Simulation summary

We ran DFT (PBE) on B2 NiAl in Pm-3m and found that its energy of formation is -0.67 eV per atom. Measurements on it find a formation enthalpy of -117.6 kJ/mol (298 K). When Cu2GeSe4 in I-42m is calculated with DFT (PBEsol), the energy of formation is -0.15 eV per atom. When ordered ZnGeAs0.5P1.5 in No. 5 is calculated with SevenNet-l3i5 (machine-learned potential), the energy of formation is -0.21 eV per atom. We ran r²SCAN+rVV10 on MoReSe4 in C2/m and found that its energy of formation is -0.46 eV per atom. We ran MACE-MPA-0 (machine-learned potential) on SnSi2CGe2 in No. 156 and found that its energy of formation is 0.28 eV per atom. When ordered ZnS0.5Se0.5 in No. 156 is calculated with DFT (LDA) (remark: doubtful: it includes the strain energy of another functional's geometry), the energy of formation is -0.77 eV per atom. We ran PET-OMAD-S (machine-learned potential) on Hf3P2S3 in No. 189 and found that its energy of formation is -1.20 eV per atom. We ran optB86b-vdW on Sn2Pb2Ge4SeS7 in Cm (remark: doubtful: it includes the strain energy of another functional's geometry) and found that its energy of formation is -0.51 eV per atom. We ran DFT (PBEsol) on ordered Pb3ZnSe1.5Te2.5 in No. 38 and found that its energy of formation is -0.33 eV per atom. We ran DFT (PBEsol) on Rb2CdICl3 in No. 71 and found that its energy of formation is -1.51 eV per atom. We ran DFT (PBE) on KHInBP2O9 in No. 2 and found that its energy of formation is -2.12 eV per atom. When Mg3TeSe2 in No. 36 is calculated with WC (remark: doubtful: it includes the strain energy of another functional's geometry), the energy of formation is -1.09 eV per atom. We ran PET-OMat-S (machine-learned potential) on Fe5Rh2Pd3 in No. 123 and found that its energy of formation is -0.04 eV per atom. We ran DFT (LDA) on ordered Hf0.5Ti0.5S2 in No. 10 (remark: doubtful: it includes the strain energy of another functional's geometry) and found that its energy of formation is -1.55 eV per atom. We ran LAK on ordered AlP0.5As0.5 in No. 26 (remark: doubtful: it includes the strain energy of another functional's geometry) and found that its energy of formation is -0.66 eV per atom. We ran DFT (PBE) on NaLaHf2O6 in No. 121 and found that its energy of formation is -3.28 eV per atom.